Relaxed structures from a DFT study of these cases:
- a 2-atom Ta cluster on bare β-Si3N4(0001)
- a single Ta adatom on bare β-Si3N4(0001)
- a 3-atom Ta cluster on bare β-Si3N4(0001)
- a 4-atom Ta cluster on bare β-Si3N4(0001)
- a 5-atom Ta cluster on bare β-Si3N4(0001)
- a 6-atom Ta cluster on bare β-Si3N4(0001)

They can include metastable forms and reference structures, such as a clean host or a free molecule. Learned potentials proposed many of the starting structures, and made any amorphous part.

A slab (H18N60Si45Ta6), relaxed in r2SCAN+rVV10 with the first 60 atoms held:
129
Lattice="13.1581 0 0 -6.5791 11.3953 0 0 0 25.8" pbc="T T F"
H 10.907 0.976 2
H 6.859 1.36 2
H 1.971 1.461 2
H 4.328 4.775 2
H 0.28 5.159 2
H 8.55 5.26 2
H -2.251 8.573 2
H 6.859 8.957 2
H 1.971 9.058 2
H 4.547 1.866 2.36
H -0.658 2.726 2.36
H 9.269 3.005 2.36
H -2.032 5.664 2.36
H 5.922 6.525 2.36
H 2.69 6.803 2.36
H 4.547 9.463 2.36
H -0.657 10.323 2.36
H -3.889 10.601 2.36
N 8.772 0 3.197
Si 10.487 0.212 3.197
Si 7.731 1.379 3.197
Si 1.52 2.207 3.197
N -0.204 2.392 3.197
N 4.609 2.426 3.197
N 8.752 2.779 3.197
N 2.193 3.798 3.197
Si 3.908 4.011 3.197
Si 1.152 5.177 3.197
Si 8.099 6.006 3.197
N -1.97 6.225 3.197
N 6.376 6.19 3.197
N 2.173 6.577 3.197
N -4.386 7.597 3.197
Si -2.672 7.809 3.197
Si 7.731 8.975 3.197
Si 1.52 9.804 3.197
N -0.204 9.989 3.197
N 4.609 10.023 3.197
N -4.406 10.375 3.197
N 4.386 0 4.649
N 10.985 1.02 4.649
N 1.97 1.372 4.649
N 6.782 1.406 4.649
Si 5.059 1.591 4.649
Si -1.152 2.42 4.649
Si 9.251 3.586 4.649
N -2.193 3.798 4.649
N 4.406 4.818 4.649
N 0.203 5.205 4.649
N 8.549 5.171 4.649
Si -1.52 5.39 4.649
Si 5.427 6.218 4.649
Si 2.672 7.384 4.649
N 4.386 7.597 4.649
N -2.173 8.617 4.649
N 1.97 8.969 4.649
N 6.782 9.003 4.649
Si 5.059 9.188 4.649
Si -1.152 10.017 4.649
Si -3.908 11.183 4.649
N 8.761 -0.001 6.133
Si 10.486 0.2 6.102
Si 7.732 1.403 6.082
Si 1.51 2.212 6.11
N -0.215 2.41 6.099
N 4.651 2.404 6.122
N 8.754 2.799 6.102
N 2.204 3.814 6.143
Si 3.943 3.972 6.121
Si 1.153 5.176 6.077
Si 8.112 6.005 6.114
N -1.922 6.229 6.112
N 6.389 6.211 6.077
N 2.142 6.61 6.103
N -4.371 7.593 6.141
Si -2.651 7.802 6.077
Si 7.754 8.996 6.085
Si 1.484 9.811 6.067
N -0.231 9.949 6.112
N 4.578 9.987 6.086
N -4.388 10.388 6.099
N 10.978 1.006 7.541
N 1.98 1.396 7.535
Si 5.458 6.148 7.496
N -2.265 8.662 7.543
N 2.007 9.012 7.546
N 6.764 8.995 7.487
Si 5.053 9.16 7.532
N 4.407 0.01 7.611
N 6.82 1.346 7.559
Si -1.187 2.435 7.557
Si 9.249 3.588 7.614
N -2.195 3.823 7.571
N 4.429 4.796 7.556
N 0.238 5.186 7.584
N 8.486 5.166 7.582
Si -1.522 5.41 7.641
Si 2.606 7.402 7.569
Si -1.158 10.018 7.643
Si -3.875 11.229 7.561
Si 5.072 1.62 7.691
N 4.359 7.54 7.695
Si 7.974 1.448 8.802
Si 1.443 5.091 8.775
Si -2.842 7.628 8.757
Si 1.38 10.018 8.781
N 4.525 9.947 8.924
N -0.23 2.38 8.982
N 8.833 2.785 9.033
N -2.091 6.22 9.004
N 2.29 6.511 9.018
Si 7.634 9.124 8.995
N -0.204 9.98 9.029
N -4.489 10.487 8.979
Si 10.643 0.208 9.079
Si 1.5 2.044 9.092
N 4.68 2.427 9.082
N 6.234 6.297 9.07
Si 4.042 3.943 9.185
Si 8.216 5.749 9.205
N 8.69 7.694 9.225
N 8.827 0.016 9.262
N 2.2 3.692 9.271
Ta 4.332 6.523 9.807
Ta -0.674 1.365 10.616
Ta 5.605 9.778 10.598
Ta 6.913 7.336 10.721
Ta -5.256 11.255 10.705
Ta 4.803 7.6 12.122

A slab (H18N60Si45Ta6, net moment 4 μB), relaxed in r2SCAN+rVV10 with the first 60 atoms held:
129
Lattice="13.1581 0 0 -6.5791 11.3953 0 0 0 25.8" pbc="T T F"
H 10.907 0.976 2
H 6.859 1.36 2
H 1.971 1.461 2
H 4.328 4.775 2
H 0.28 5.159 2
H 8.55 5.26 2
H -2.251 8.573 2
H 6.859 8.957 2
H 1.971 9.058 2
H 4.547 1.866 2.36
H -0.658 2.726 2.36
H 9.269 3.005 2.36
H -2.032 5.664 2.36
H 5.922 6.525 2.36
H 2.69 6.803 2.36
H 4.547 9.463 2.36
H -0.657 10.323 2.36
H -3.889 10.601 2.36
N 8.772 0 3.197
Si 10.487 0.212 3.197
Si 7.731 1.379 3.197
Si 1.52 2.207 3.197
N -0.204 2.392 3.197
N 4.609 2.426 3.197
N 8.752 2.779 3.197
N 2.193 3.798 3.197
Si 3.908 4.011 3.197
Si 1.152 5.177 3.197
Si 8.099 6.006 3.197
N -1.97 6.225 3.197
N 6.376 6.19 3.197
N 2.173 6.577 3.197
N -4.386 7.597 3.197
Si -2.672 7.809 3.197
Si 7.731 8.975 3.197
Si 1.52 9.804 3.197
N -0.204 9.989 3.197
N 4.609 10.023 3.197
N -4.406 10.375 3.197
N 4.386 0 4.649
N 10.985 1.02 4.649
N 1.97 1.372 4.649
N 6.782 1.406 4.649
Si 5.059 1.591 4.649
Si -1.152 2.42 4.649
Si 9.251 3.586 4.649
N -2.193 3.798 4.649
N 4.406 4.818 4.649
N 0.203 5.205 4.649
N 8.549 5.171 4.649
Si -1.52 5.39 4.649
Si 5.427 6.218 4.649
Si 2.672 7.384 4.649
N 4.386 7.597 4.649
N -2.173 8.617 4.649
N 1.97 8.969 4.649
N 6.782 9.003 4.649
Si 5.059 9.188 4.649
Si -1.152 10.017 4.649
Si -3.908 11.183 4.649
Si 10.5 0.2 6.113
Si 7.751 1.389 6.098
Si 1.497 2.212 6.109
N -0.23 2.382 6.117
N 4.647 2.419 6.115
N 8.746 2.818 6.124
N 2.176 3.803 6.11
Si 3.897 3.982 6.095
Si 1.145 5.189 6.08
Si 8.096 6.012 6.108
N -1.924 6.214 6.126
N 6.373 6.175 6.069
N 2.124 6.614 6.101
N -4.365 7.6 6.149
Si -2.641 7.795 6.081
Si 7.756 8.995 6.078
Si 1.506 9.81 6.07
N -0.223 9.955 6.109
N 4.614 10.012 6.093
N -4.387 10.397 6.101
N 2.203 11.394 6.115
Si 5.327 6.193 7.441
N 6.839 1.274 7.54
N 2.031 1.427 7.546
N 4.303 4.839 7.514
N 4.346 7.568 7.528
N -2.247 8.684 7.545
N 2.05 9.021 7.531
N 6.771 8.958 7.482
Si 5.041 9.123 7.526
Si -3.86 11.243 7.544
N 4.42 0.035 7.649
N 10.982 0.983 7.587
Si 5.141 1.597 7.589
Si -1.178 2.409 7.595
Si 9.218 3.623 7.621
N 0.21 5.095 7.573
N 8.586 5.25 7.594
Si 2.627 7.377 7.616
Si -1.115 10.038 7.645
N 10.938 3.786 7.668
Si -1.523 5.385 7.658
Si 1.435 5.148 8.765
N 6.355 6.142 8.787
Si -2.773 7.66 8.776
Si 1.441 9.986 8.779
N -4.432 10.454 8.938
N -0.18 2.346 9.004
N 4.927 2.648 8.959
N 8.465 2.898 8.979
N -2.075 6.232 9.02
N 2.181 6.559 9.013
Si 7.59 9.173 8.971
N 4.645 9.87 9.004
N -0.153 10.014 9.024
Si 10.695 0.121 9.111
Si 7.749 1.29 9.087
Si 1.557 2.086 9.113
Si 4.021 4.138 9.125
Si 8.051 6.043 9.064
N 2.261 3.745 9.261
N -4.435 7.722 9.324
N 2.324 11.364 9.268
Ta 6.621 3.357 9.731
Ta -0.582 1.266 10.62
Ta 6.061 5.935 10.668
Ta 5.808 9.774 10.675
Ta -5.107 11.181 10.683
Ta 7.697 7.882 11.253

A slab (H18N60Si45Ta6), relaxed in r2SCAN+rVV10 with the first 60 atoms held:
129
Lattice="13.1581 0 0 -6.5791 11.3953 0 0 0 25.8" pbc="T T F"
H 10.907 0.976 2
H 6.859 1.36 2
H 1.971 1.461 2
H 4.328 4.775 2
H 0.28 5.159 2
H 8.55 5.26 2
H -2.251 8.573 2
H 6.859 8.957 2
H 1.971 9.058 2
H 4.547 1.866 2.36
H -0.658 2.726 2.36
H 9.269 3.005 2.36
H -2.032 5.664 2.36
H 5.922 6.525 2.36
H 2.69 6.803 2.36
H 4.547 9.463 2.36
H -0.657 10.323 2.36
H -3.889 10.601 2.36
N 8.772 0 3.197
Si 10.487 0.212 3.197
Si 7.731 1.379 3.197
Si 1.52 2.207 3.197
N -0.204 2.392 3.197
N 4.609 2.426 3.197
N 8.752 2.779 3.197
N 2.193 3.798 3.197
Si 3.908 4.011 3.197
Si 1.152 5.177 3.197
Si 8.099 6.006 3.197
N -1.97 6.225 3.197
N 6.376 6.19 3.197
N 2.173 6.577 3.197
N -4.386 7.597 3.197
Si -2.672 7.809 3.197
Si 7.731 8.975 3.197
Si 1.52 9.804 3.197
N -0.204 9.989 3.197
N 4.609 10.023 3.197
N -4.406 10.375 3.197
N 4.386 0 4.649
N 10.985 1.02 4.649
N 1.97 1.372 4.649
N 6.782 1.406 4.649
Si 5.059 1.591 4.649
Si -1.152 2.42 4.649
Si 9.251 3.586 4.649
N -2.193 3.798 4.649
N 4.406 4.818 4.649
N 0.203 5.205 4.649
N 8.549 5.171 4.649
Si -1.52 5.39 4.649
Si 5.427 6.218 4.649
Si 2.672 7.384 4.649
N 4.386 7.597 4.649
N -2.173 8.617 4.649
N 1.97 8.969 4.649
N 6.782 9.003 4.649
Si 5.059 9.188 4.649
Si -1.152 10.017 4.649
Si -3.908 11.183 4.649
Si 10.478 0.207 6.073
Si 7.733 1.407 6.12
Si 1.501 2.221 6.061
N -0.225 2.354 6.109
N 4.601 2.411 6.079
N 8.762 2.794 6.103
N 2.18 3.818 6.146
Si 3.898 3.997 6.077
Si 8.089 5.994 6.12
N -1.939 6.196 6.121
N 6.375 6.226 6.074
N 2.173 6.61 6.109
N -4.365 7.578 6.145
Si -2.642 7.771 6.08
Si 7.75 8.972 6.07
Si 1.475 9.805 6.074
N -0.244 9.969 6.12
N 4.651 10.043 6.102
N -4.426 10.396 6.1
N 2.168 11.393 6.14
Si 1.133 5.215 6.157
N 10.863 1.064 7.544
N 2.066 1.433 7.501
Si 5.015 1.521 7.526
N 4.493 4.829 7.48
Si 5.413 6.332 7.523
N 6.805 8.903 7.536
N 1.987 9.02 7.541
N 6.771 1.515 7.586
Si -1.141 2.388 7.638
Si 9.315 3.577 7.585
N -2.161 3.784 7.617
N 8.435 5.106 7.59
N 0.238 5.21 7.647
Si 2.679 7.427 7.568
N 4.38 7.67 7.576
N -2.247 8.609 7.558
Si 5.095 9.244 7.623
Si -1.178 9.977 7.644
Si -3.946 11.186 7.618
N -2.22 11.359 7.602
Si -1.48 5.383 7.664
Ta 6.565 3.846 8.382
Si 1.382 2.364 8.736
N 4.744 2.576 8.821
Si -2.783 7.575 8.802
Si -5.206 9.049 8.781
Si 1.354 9.954 8.817
Si 3.818 11.381 8.769
N 8.586 2.821 8.94
N 6.371 6.061 8.894
N 2.242 6.564 8.948
N -0.197 2.318 9.018
Si 3.976 4.133 9.031
N -2.068 6.163 9.032
N -0.238 10.015 9.033
N 4.661 10.039 9.03
N -4.452 10.443 9.028
N 2.247 3.762 9.177
Si 1.115 5.265 9.246
Si 7.588 1.397 9.267
Si 8.069 5.915 9.301
N 8.733 7.621 9.28
N 2.183 11.388 9.262
Ta 7.755 3.712 10.655
Ta 5.483 5.273 10.704
Ta 5.358 2.663 10.796
Ta 3.106 6.549 10.757
Ta 2.718 4.234 11.291

A slab (H18N60Si45Ta6, net moment 4 μB), relaxed in r2SCAN+rVV10 with the first 60 atoms held:
129
Lattice="13.1581 0 0 -6.5791 11.3953 0 0 0 25.8" pbc="T T F"
H 10.907 0.976 2
H 6.859 1.36 2
H 1.971 1.461 2
H 4.328 4.775 2
H 0.28 5.159 2
H 8.55 5.26 2
H -2.251 8.573 2
H 6.859 8.957 2
H 1.971 9.058 2
H 4.547 1.866 2.36
H -0.658 2.726 2.36
H 9.269 3.005 2.36
H -2.032 5.664 2.36
H 5.922 6.525 2.36
H 2.69 6.803 2.36
H 4.547 9.463 2.36
H -0.657 10.323 2.36
H -3.889 10.601 2.36
N 8.772 0 3.197
Si 10.487 0.212 3.197
Si 7.731 1.379 3.197
Si 1.52 2.207 3.197
N -0.204 2.392 3.197
N 4.609 2.426 3.197
N 8.752 2.779 3.197
N 2.193 3.798 3.197
Si 3.908 4.011 3.197
Si 1.152 5.177 3.197
Si 8.099 6.006 3.197
N -1.97 6.225 3.197
N 6.376 6.19 3.197
N 2.173 6.577 3.197
N -4.386 7.597 3.197
Si -2.672 7.809 3.197
Si 7.731 8.975 3.197
Si 1.52 9.804 3.197
N -0.204 9.989 3.197
N 4.609 10.023 3.197
N -4.406 10.375 3.197
N 4.386 0 4.649
N 10.985 1.02 4.649
N 1.97 1.372 4.649
N 6.782 1.406 4.649
Si 5.059 1.591 4.649
Si -1.152 2.42 4.649
Si 9.251 3.586 4.649
N -2.193 3.798 4.649
N 4.406 4.818 4.649
N 0.203 5.205 4.649
N 8.549 5.171 4.649
Si -1.52 5.39 4.649
Si 5.427 6.218 4.649
Si 2.672 7.384 4.649
N 4.386 7.597 4.649
N -2.173 8.617 4.649
N 1.97 8.969 4.649
N 6.782 9.003 4.649
Si 5.059 9.188 4.649
Si -1.152 10.017 4.649
Si -3.908 11.183 4.649
Si 1.157 5.17 6.035
N -0.144 9.976 6.032
Si 7.795 1.359 6.072
Si 1.486 2.222 6.096
N -0.223 2.423 6.095
N 4.612 2.408 6.093
N 8.77 2.796 6.134
N 2.194 3.8 6.132
Si 3.907 4.002 6.11
Si 8.09 6.03 6.099
N -1.979 6.245 6.097
N 6.353 6.193 6.114
N 2.176 6.564 6.084
N 8.722 7.634 6.114
Si -2.73 7.81 6.082
Si 1.585 9.786 6.133
N 4.631 9.977 6.131
N -4.442 10.388 6.075
Si 10.602 0.222 6.181
Si 7.665 8.995 6.165
N 2.28 11.375 6.207
N 6.787 1.24 7.429
N 0.133 5.054 7.361
Si -1.133 9.973 7.382
N 2.007 1.411 7.519
Si 5.122 1.564 7.502
N 8.703 5.298 7.51
N -2.26 8.693 7.49
Si -3.961 11.239 7.465
N 11.156 1.073 7.632
Si 9.178 3.658 7.633
N 4.362 4.792 7.556
Si -1.52 5.443 7.587
Si 5.413 6.158 7.595
Si 2.618 7.225 7.622
N 1.896 8.867 7.645
N -2.193 11.359 7.628
Si -1.061 2.571 7.658
N 4.33 7.518 7.726
N 6.75 9.04 7.688
Si 5.002 9.146 7.655
N 10.911 3.854 7.791
Si 1.081 4.537 8.712
N 0.175 2.956 8.873
N 6.443 5.905 8.927
N 1.623 6.436 8.872
N -1.462 6.577 8.937
N -0.335 9.831 8.905
N 4.174 10.014 8.883
N -4.327 10.426 8.915
Si 7.569 1.399 8.969
N 4.842 2.365 8.975
N 8.176 3.01 8.951
Si 1.702 2.082 9.148
Si 4.176 4.017 9.147
Si 8.167 6.003 9.061
Si -2.647 7.856 9.103
Si 2.47 9.797 9.101
N -4.354 7.602 9.182
Ta 0.22 7.813 9.171
N 8.736 0.152 9.331
Si 10.86 0.387 9.267
N 2.464 3.707 9.281
Si 7.714 9.065 9.263
Ta -2.32 10.354 9.641
Ta 6.75 4.135 9.874
Ta 0.404 10.867 10.408
Ta 4.909 1.328 10.677
Ta -4.427 11.379 10.755

A slab (H18N60Si45Ta6, net moment 4 μB), relaxed in PBEsol with the first 60 atoms held:
129
Lattice="13.1581 0 0 -6.5791 11.3953 0 0 0 25.8" pbc="T T F"
H 10.907 0.976 2
H 6.859 1.36 2
H 1.971 1.461 2
H 4.328 4.775 2
H 0.28 5.159 2
H 8.55 5.26 2
H -2.251 8.573 2
H 6.859 8.957 2
H 1.971 9.058 2
H 4.547 1.866 2.36
H -0.658 2.726 2.36
H 9.269 3.005 2.36
H -2.032 5.664 2.36
H 5.922 6.525 2.36
H 2.69 6.803 2.36
H 4.547 9.463 2.36
H -0.657 10.323 2.36
H -3.889 10.601 2.36
N 8.772 0 3.197
Si 10.487 0.212 3.197
Si 7.731 1.379 3.197
Si 1.52 2.207 3.197
N -0.204 2.392 3.197
N 4.609 2.426 3.197
N 8.752 2.779 3.197
N 2.193 3.798 3.197
Si 3.908 4.011 3.197
Si 1.152 5.177 3.197
Si 8.099 6.006 3.197
N -1.97 6.225 3.197
N 6.376 6.19 3.197
N 2.173 6.577 3.197
N -4.386 7.597 3.197
Si -2.672 7.809 3.197
Si 7.731 8.975 3.197
Si 1.52 9.804 3.197
N -0.204 9.989 3.197
N 4.609 10.023 3.197
N -4.406 10.375 3.197
N 4.386 0 4.649
N 10.985 1.02 4.649
N 1.97 1.372 4.649
N 6.782 1.406 4.649
Si 5.059 1.591 4.649
Si -1.152 2.42 4.649
Si 9.251 3.586 4.649
N -2.193 3.798 4.649
N 4.406 4.818 4.649
N 0.203 5.205 4.649
N 8.549 5.171 4.649
Si -1.52 5.39 4.649
Si 5.427 6.218 4.649
Si 2.672 7.384 4.649
N 4.386 7.597 4.649
N -2.173 8.617 4.649
N 1.97 8.969 4.649
N 6.782 9.003 4.649
Si 5.059 9.188 4.649
Si -1.152 10.017 4.649
Si -3.908 11.183 4.649
Si 10.499 0.207 6.12
Si 7.744 1.384 6.106
Si 1.5 2.207 6.119
N -0.229 2.383 6.122
N 4.643 2.422 6.119
N 8.745 2.813 6.127
N 2.171 3.804 6.124
Si 3.892 3.988 6.101
Si 1.135 5.189 6.091
Si 8.105 6.01 6.116
N -1.923 6.217 6.132
N 6.378 6.173 6.075
N 2.119 6.615 6.108
Si -2.635 7.803 6.091
Si 7.753 8.991 6.084
Si 1.511 9.804 6.081
N -0.22 9.954 6.114
N 4.609 10.013 6.095
N -4.388 10.395 6.106
N 2.202 11.391 6.128
N -4.36 7.603 6.165
N 6.832 1.265 7.549
N 4.288 4.846 7.524
Si 5.341 6.184 7.457
N 6.76 8.949 7.485
N 2.068 9.015 7.546
Si 5.029 9.123 7.53
N 10.986 0.99 7.595
N 2.028 1.421 7.563
Si 5.136 1.609 7.6
Si -1.17 2.413 7.604
Si 9.214 3.616 7.625
N 0.194 5.09 7.587
N 8.606 5.251 7.596
Si 2.631 7.357 7.632
N 4.352 7.559 7.552
N -2.237 8.701 7.556
Si -3.862 11.234 7.553
N 4.417 0.042 7.67
N 10.936 3.783 7.685
Si -1.544 5.389 7.669
Si -1.098 10.058 7.657
Si 1.437 5.122 8.771
N 6.374 6.062 8.807
Si -2.797 7.678 8.783
Si 1.466 10.013 8.784
N -0.186 2.33 9.03
N 4.939 2.675 8.971
N 8.433 2.92 8.988
N -2.124 6.228 9.036
N 2.193 6.535 9.038
Si 7.557 9.169 8.986
N 4.654 9.877 9.018
N -0.134 10.054 9.045
N -4.447 10.451 8.955
Si 10.712 0.14 9.128
Si 7.711 1.292 9.123
Si 1.555 2.058 9.145
Si 4.014 4.165 9.15
Si 8.084 6.02 9.093
N 2.258 3.723 9.298
N -4.458 7.731 9.349
N 2.341 11.391 9.297
Ta 6.616 3.401 9.738
Ta -0.576 1.257 10.648
Ta 6.082 5.94 10.702
Ta 5.778 9.795 10.7
Ta -5.122 11.138 10.704
Ta 7.69 7.903 11.249

A slab (H18N60Si45Ta6, net moment 4 μB), relaxed in rev-vdW-DF2 with the first 60 atoms held:
129
Lattice="13.1581 0 0 -6.5791 11.3953 0 0 0 25.8" pbc="T T F"
H 10.907 0.976 2
H 6.859 1.36 2
H 1.971 1.461 2
H 4.328 4.775 2
H 0.28 5.159 2
H 8.55 5.26 2
H -2.251 8.573 2
H 6.859 8.957 2
H 1.971 9.058 2
H 4.547 1.866 2.36
H -0.658 2.726 2.36
H 9.269 3.005 2.36
H -2.032 5.664 2.36
H 5.922 6.525 2.36
H 2.69 6.803 2.36
H 4.547 9.463 2.36
H -0.657 10.323 2.36
H -3.889 10.601 2.36
N 8.772 0 3.197
Si 10.487 0.212 3.197
Si 7.731 1.379 3.197
Si 1.52 2.207 3.197
N -0.204 2.392 3.197
N 4.609 2.426 3.197
N 8.752 2.779 3.197
N 2.193 3.798 3.197
Si 3.908 4.011 3.197
Si 1.152 5.177 3.197
Si 8.099 6.006 3.197
N -1.97 6.225 3.197
N 6.376 6.19 3.197
N 2.173 6.577 3.197
N -4.386 7.597 3.197
Si -2.672 7.809 3.197
Si 7.731 8.975 3.197
Si 1.52 9.804 3.197
N -0.204 9.989 3.197
N 4.609 10.023 3.197
N -4.406 10.375 3.197
N 4.386 0 4.649
N 10.985 1.02 4.649
N 1.97 1.372 4.649
N 6.782 1.406 4.649
Si 5.059 1.591 4.649
Si -1.152 2.42 4.649
Si 9.251 3.586 4.649
N -2.193 3.798 4.649
N 4.406 4.818 4.649
N 0.203 5.205 4.649
N 8.549 5.171 4.649
Si -1.52 5.39 4.649
Si 5.427 6.218 4.649
Si 2.672 7.384 4.649
N 4.386 7.597 4.649
N -2.173 8.617 4.649
N 1.97 8.969 4.649
N 6.782 9.003 4.649
Si 5.059 9.188 4.649
Si -1.152 10.017 4.649
Si -3.908 11.183 4.649
Si 10.502 0.206 6.126
Si 7.743 1.386 6.113
Si 1.499 2.207 6.123
N -0.232 2.382 6.128
N 4.648 2.42 6.127
N 8.743 2.817 6.134
N 2.174 3.803 6.124
Si 3.897 3.989 6.109
Si 1.138 5.189 6.095
Si 8.102 6.008 6.121
N -1.924 6.214 6.138
N 6.373 6.172 6.082
N 2.122 6.616 6.114
Si -2.638 7.8 6.096
Si 7.752 8.993 6.09
Si 1.51 9.806 6.085
N -0.223 9.953 6.121
N 4.616 10.012 6.104
N -4.389 10.399 6.113
N 2.203 11.393 6.128
N -4.363 7.602 6.162
N 4.295 4.841 7.541
Si 5.341 6.187 7.472
N 6.769 8.951 7.504
Si 5.037 9.127 7.546
N 10.984 0.985 7.61
N 6.835 1.263 7.564
N 2.025 1.426 7.574
Si 5.137 1.606 7.613
Si -1.173 2.411 7.616
Si 9.211 3.617 7.639
N 0.2 5.095 7.595
N 8.597 5.252 7.61
Si 2.628 7.367 7.64
N 4.351 7.564 7.559
N -2.242 8.69 7.567
N 2.06 9.02 7.554
Si -3.867 11.237 7.566
N 4.416 0.038 7.676
N 10.934 3.784 7.69
Si -1.536 5.388 7.678
Si -1.106 10.046 7.667
Si 1.418 5.145 8.807
N 6.368 6.098 8.834
Si -2.768 7.682 8.825
Si 1.455 9.981 8.821
N -0.19 2.341 9.047
N 4.93 2.661 8.997
N 8.441 2.912 9.01
Si 7.574 9.168 9.007
N 4.668 9.876 9.042
N -4.443 10.459 8.977
Si 10.709 0.135 9.147
Si 7.721 1.285 9.139
Si 8.08 6.023 9.111
N -2.103 6.223 9.058
N 2.183 6.558 9.056
N -0.149 10.028 9.065
Si 1.555 2.071 9.159
Si 4.013 4.162 9.172
N 2.25 3.74 9.309
N 2.335 11.371 9.31
N -4.444 7.729 9.369
Ta 6.613 3.382 9.783
Ta -0.593 1.287 10.685
Ta 6.076 5.938 10.736
Ta 5.793 9.787 10.743
Ta -5.113 11.169 10.74
Ta 7.706 7.909 11.305

A slab (H18N60Si45Ta6), relaxed in PBEsol with the first 60 atoms held:
129
Lattice="13.1581 0 0 -6.5791 11.3953 0 0 0 25.8" pbc="T T F"
H 10.907 0.976 2
H 6.859 1.36 2
H 1.971 1.461 2
H 4.328 4.775 2
H 0.28 5.159 2
H 8.55 5.26 2
H -2.251 8.573 2
H 6.859 8.957 2
H 1.971 9.058 2
H 4.547 1.866 2.36
H -0.658 2.726 2.36
H 9.269 3.005 2.36
H -2.032 5.664 2.36
H 5.922 6.525 2.36
H 2.69 6.803 2.36
H 4.547 9.463 2.36
H -0.657 10.323 2.36
H -3.889 10.601 2.36
N 8.772 0 3.197
Si 10.487 0.212 3.197
Si 7.731 1.379 3.197
Si 1.52 2.207 3.197
N -0.204 2.392 3.197
N 4.609 2.426 3.197
N 8.752 2.779 3.197
N 2.193 3.798 3.197
Si 3.908 4.011 3.197
Si 1.152 5.177 3.197
Si 8.099 6.006 3.197
N -1.97 6.225 3.197
N 6.376 6.19 3.197
N 2.173 6.577 3.197
N -4.386 7.597 3.197
Si -2.672 7.809 3.197
Si 7.731 8.975 3.197
Si 1.52 9.804 3.197
N -0.204 9.989 3.197
N 4.609 10.023 3.197
N -4.406 10.375 3.197
N 4.386 0 4.649
N 10.985 1.02 4.649
N 1.97 1.372 4.649
N 6.782 1.406 4.649
Si 5.059 1.591 4.649
Si -1.152 2.42 4.649
Si 9.251 3.586 4.649
N -2.193 3.798 4.649
N 4.406 4.818 4.649
N 0.203 5.205 4.649
N 8.549 5.171 4.649
Si -1.52 5.39 4.649
Si 5.427 6.218 4.649
Si 2.672 7.384 4.649
N 4.386 7.597 4.649
N -2.173 8.617 4.649
N 1.97 8.969 4.649
N 6.782 9.003 4.649
Si 5.059 9.188 4.649
Si -1.152 10.017 4.649
Si -3.908 11.183 4.649
Si 10.475 0.213 6.082
Si 7.721 1.403 6.13
Si 1.509 2.223 6.071
N -0.22 2.352 6.112
N 4.591 2.415 6.078
N 8.758 2.787 6.106
Si 3.901 4.007 6.088
Si 8.102 5.993 6.123
N -1.945 6.194 6.125
N 6.387 6.244 6.071
N 2.173 6.605 6.114
Si -2.636 7.777 6.09
Si 7.745 8.97 6.079
Si 1.478 9.796 6.087
N -0.244 9.973 6.127
N 4.646 10.042 6.109
N -4.432 10.4 6.109
N 2.181 3.824 6.173
Si 1.119 5.212 6.17
N -4.36 7.583 6.167
N 2.164 11.389 6.165
N 2.083 1.444 7.516
Si 4.996 1.537 7.532
N 4.533 4.835 7.483
Si 5.441 6.347 7.531
N 6.792 8.894 7.546
N 10.866 1.073 7.554
N 6.757 1.535 7.597
Si -1.124 2.394 7.646
Si 9.312 3.554 7.597
N -2.164 3.776 7.624
N 8.448 5.096 7.59
Si 2.669 7.401 7.586
N 4.373 7.667 7.613
N -2.231 8.617 7.571
N 1.979 9.001 7.562
Si 5.08 9.251 7.638
Si -3.952 11.185 7.63
N -2.224 11.364 7.616
N 0.225 5.212 7.656
Si -1.493 5.379 7.668
Si -1.168 9.995 7.656
Ta 6.579 3.844 8.362
Si 1.402 2.391 8.757
N 4.736 2.609 8.829
Si -2.789 7.583 8.81
Si -5.21 9.047 8.791
Si 1.365 9.961 8.841
Si 3.81 11.389 8.781
N 6.413 6.051 8.891
N -0.187 2.337 9.039
N 8.558 2.821 8.966
N -2.122 6.137 9.044
N 2.257 6.492 8.967
Si 3.992 4.2 9.058
N 4.652 10.037 9.062
N -0.235 10.062 9.059
N -4.453 10.447 9.053
N 8.761 0.007 9.304
Si 7.548 1.391 9.3
N 2.265 3.771 9.279
Si 1.025 5.255 9.332
Si 8.11 5.907 9.284
N 8.73 7.624 9.315
Ta 7.72 3.747 10.645
Ta 3.338 6.549 10.616
Ta 5.594 5.276 10.734
Ta 5.303 2.685 10.789
Ta 2.857 4.236 11.319
